tetragonal NaI₃O₈ (P4̄, tetragonal) was studied in DFT (r2SCAN), where its K/μ equals 1.62, its P-wave velocity V_P equals 2.74 km s⁻¹, its transverse speed of sound equals 1.60 km s⁻¹, its mean sound speed equals 1.77 km s⁻¹, its Θ_D equals 209 K and its minimum lattice contribution to the thermal conductivity equals 0.52 W/(m·K).
Y6CoAl2 (Imm2) was studied in DFT (r2SCAN), where its density equals 4.51 g/cm^3.
Within r2SCAN+rVV10, triclinic CdSb₂F₁₂ (P1̄, triclinic) is found to have a mean Cd Bader volume of 14.1 Å³, a mean Sb Bader volume of 8.3 Å³ and a mean F Bader volume of 14.6 Å³.
rhombohedral FrRu₂O₈ (R3̄m, rhombohedral) was studied in DFT (r2SCAN), where its volume per atom equals 19.4 Å³/atom.
tetragonal nickel niobate (NiNb₂O₆) (P4₂/mnm, tetragonal) was studied in r2SCAN+U, where its largest magnetic moment from the spin density integrated over an atomic sphere equals 1.70 μB and its stabilization energy of the best altermagnetic state over the best competing magnetic state equals -4.4 meV per magnetic atom.
Th6BCl15 (Im-3m) was studied in r2SCAN+rVV10, where its Th-site V_zz equals -15.8 ×10²¹ V/m², its EFG asymmetry parameter η at the Th site equals 0.00, its magnitude of the Th quadrupole coupling constant equals 1189 MHz, its highest Th NQR frequency equals 357 MHz and its B-site V_zz equals 0.00 ×10²¹ V/m².
Within DFT (r2SCAN), monoclinic Cs₂ZrW₃O₁₂ (C2, monoclinic) is found to have a formation energy from the elements of -2.64 eV atom⁻¹.
Within r2SCAN+rVV10, orthorhombic BaCoSb₂ (Cmcm, orthorhombic) is found to have a magnitude of the Co quadrupole coupling constant of 28.4 MHz and a highest Co NQR frequency of 5.99 MHz.
NiRh2Ir8 (C2/m) was studied in DFT (r2SCAN), where its magnetization M equals 0.00 μB per atom.
Within DFT (r2SCAN), monoclinic Ca₂Ag₂F₇ (C2/m, monoclinic) is found to have a mean Ag Bader volume of 20.0 Å³, a mean Ca Bader volume of 12.6 Å³ and a mean F Bader volume of 17.5 Å³.
Within r2SCAN+U, monoclinic Mg₂NiWO₆ (P2₁/c, monoclinic) is found to have an energy separation to the next valence band of the same spin of 0.00 eV.
orthorhombic yttrium orthoferrite was studied in r2SCAN+U, where its a-axis hole mass m_h,a equals 2.3 m_0, its hole effective mass along the c axis equals 2.5 m_0 and its hole effective mass along b equals 3.2 m_0.
tetragonal silicon dioxide (SiO₂) (I4̄, tetragonal) was studied in r2SCAN shifted to the HSE06 gap, where its direct absorption onset at α = 1 μm⁻¹ equals 9.05 eV, its calculated energy difference ΔE (absorption onset minus band gap) equals 1.47 eV, its direct absorption onset at α = 10 μm⁻¹ equals 9.54 eV, its direct optical absorption coefficient α at λ = 589 nm equals 0.00 per μm and its theoretical maximum power conversion efficiency of a 0.5 μm thick solar cell from direct absorption equals 0.0 %.
Within DFT (r2SCAN), cubic ScNiRuIn (F4̄3m, cubic) is found to have an electron occupation of the 5s subshell per indium atom of 1.1, an E_F-referenced center of mass of the occupied In 5s partial DOS of -6.66 eV, an electron occupation of the 5p subshell per indium atom of 2.4 and an E_F-referenced center of mass of the occupied In 5p partial DOS of -3.27 eV.
triclinic C₁₀H₉Cl₂NO₃ (P1̄, triclinic) was studied in r2SCAN+rVV10, where its nearest-neighbour C–H distance equals 1.08 angstrom, its nearest-neighbour O–N distance equals 1.23 angstrom, its first-neighbor distance r(C–C) equals 1.33 angstrom, its nearest-neighbour C–O distance equals 1.34 angstrom and its nearest-neighbour C–Cl distance equals 1.72 angstrom.
hexagonal Mg₄RhPtSn₂ (P6̄m2, hexagonal) was studied in DFT (r2SCAN), where its Rh 4d projected DOS at the Fermi level (states/eV per Rh atom) equals 0.25, its Pt 5d projected DOS at the Fermi level (states/eV per Pt atom) equals 0.10, its Sn 5s projected DOS at the Fermi level (states/eV per Sn atom) equals 0.027 and its Sn 5p projected DOS at the Fermi level (states/eV per Sn atom) equals 0.28.